Calculated properties

Task: estimate the GGA-PBEsol result for TaW3Si8 in I4/mmm, no. 139 (under uniaxial strain of +2% in the [001] direction).
Answer: calculated VBM–CBM gap 0.00 eV